Formula	Space group	System	Method	Mean density of states in a window of roughly ±0.4 eV centred on E_F [states/eV per atom]
Sn3Ge2Se10	No. 164	-	rVV10	0.350
scandium germanide (ScGe)	No. 11	-	vdW-DF2	0.597
tantalum titanium boride (TaTiB4)	No. 47	periodic 1/1 multilayer	HSE06 hybrid DFT	0.202
tin lead sulfide (Sn3PbS8)	No. 89	-	r2SCAN meta-GGA	0.039